formula; system; functional; remark; result
CH3CH2OH adsorbed on Ru(0001) precovered with 1.3 dmpd per nm²; 1.59 nm² cell, dmpd: 2,4-dimethylpentadienyl; rev-vdW-DF2; this method missed its lab check on clean surfaces; adsorption energy (negative if bound) -0.69 eV
O3 adsorbed on bare α-Al2O3(1-102); coverage 0.82 per nm², intact; rev-vdW-DF2//r2SCAN+rVV10; the gap nearly closes, so it's sensitive to the cell and method; adsorption energy (negative if bound) -1.23 eV
WF₆ on clean monoclinic ZrO₂(001); intact molecule, surface coverage 0.93 nm^-2; RPBE-D3//r2SCAN+rVV10; "not checked against measurements; the surface is metastable, as it has a lower form; at best metastable, as a reacted form is lower in r2SCAN+rVV10; a bond of the surface opens"; adsorption energy (negative if bound) -2.02 eV
Zr(NMe2)4 adsorbed on bare hexagonal La2O3(0001); coverage 0.83 per nm², intact; RPBE-D3//r2SCAN+rVV10; not checked against measurements; adsorption energy (negative if bound) -2.13 eV
Nb(CH₃)₃Cl₂ adsorbed on Si-terminated NbSi₂(101̄2) precovered with 9.8 H per nm²; periodic surface cell of 1.53 square nanometres; optB88-vdW//rev-vdW-DF2; "the same calculation in rev-vdW-DF2 missed its lab check on clean surfaces; the layer rearranges into a higher form than its reference, and a lower one may exist"; "adsorption energy (negative if bound) -0.96 eV; change in adsorption energy from the clean surface (positive if weaker) 0.60 eV"
SiH₂Cl₂ on clean GaSb(110); intact molecule, surface coverage 0.63 nm^-2; ωB97M-V//r2SCAN+rVV10; "the same calculation in r2SCAN+rVV10 missed its lab check; at best metastable, as a reacted form is lower in r2SCAN+rVV10"; adsorption energy (negative if bound) -0.57 eV
Ti(OiPr)4 adsorbed on bare GaAs(110); intact molecule, surface coverage 0.55 nm^-2; RPBE-D3//r2SCAN+rVV10; the same calculation in r2SCAN+rVV10 missed its lab check; adsorption energy (negative if bound) -1.30 eV
HNMe2 adsorbed on GaN(10-10), with one F on each top Ga and one H on each top N; intact molecule, surface coverage 1.01 nm^-2; r2SCAN+rVV10; not checked against measurements; adsorption energy (negative if bound) -0.96 eV